DFT results

1. W₂SnS₄Se₂, ultrathin sheet: DFT (PBEsol) (remark: doubtful) electron affinity χ 5.11 eV
2. Mn₂CoAl [F-43m], point defect Sb_Al, doped with 6.25% antimony: DFT (r2SCAN) total spin magnetic moment of the cell 130 Bohr magnetons, largest local magnetic moment (spin contribution) 3.696 Bohr magnetons
3. Cd₄SSeTe₂ [I-42m], point defect Po_S, sublattice concentration 1/4: hybrid DFT (HSE06) calculated largest Eg near the Fermi energy 1.220 eV, calculated highest occupied to lowest unoccupied eigenvalue gap 1.220 eV
4. HfCu₂In [Fm-3m]: DFT (LDA) mean density of states in a window of roughly ±0.2 eV centred on EF 0.332 states/eV per atom, avg. Fermi velocity vF 7.137 10⁵ m/s